DFT results

| crystal | symmetry | functional | K0 [GPa] |
|---|---|---|---|
| IrS2 | P-1 | r²SCAN | 52 |
| Tl2SiSe3 | P-1 | r²SCAN+rVV10 | 22 |